Calculated properties

a mean-field microkinetic model on optB88-vdW//rev-vdW-DF2 (worse than guessing on published processes) run on Ir(C2H4)2Cp/H2 thermal ALD process for Ir on Ir(111), doses: 10 Pa for 2 s then 100 Pa for 10 s, with 5 s purges (remark: this model missed its lab check; the model has no sink for the precursor's carbon, so any that stays limits growth; self-limited growth, with solid C favoured) finished: net growth per cycle (GPC) of Ir at 300 °C = 0.19 atoms/nm²